Within DFT (PBEsol), GdCuGe in P63/mmc is found to have a net magnetization of 2.35 μB/atom.
Within DFT-LDA, CoMnS3 in P21/m is found to have a net magnetization of 0.45 μB/atom.
Co3Ni2 in P4/mmm was studied in PBEsol+SOC, where its net magnetization equals 1.26 μB/atom. Measurements on Co0.6Ni0.4 (alloy, Fm-3m) find a saturation moment per atom of 1.33 μB.
Within SOGGA, ScTiCu4 in P4/mmm is found to have a net magnetization of 0.05 μB/atom.